Calculated properties

pristine monoclinic HfO2(001), surface Hf atom (bonded to 5 O, and to N of the adsorbate; 0.8 Å below the adsorbate-free surface's top heavy atom) beside reacted SiH(NMe2)3 (split into C4H13N2Si (on Hf and O) and C2H6N (on Hf)), coverage 0.95 per nm² | PBEsol ΔSCF on r2SCAN+rVV10 geometries (remark: its lab check passed, but had no case like this; the surface is metastable, as it has a lower form; other products may be lower; less sure for a transition metal in a compound) | core-level Hf 4f7/2 binding-energy shift (relative to the substrate's own line): -0.18 eV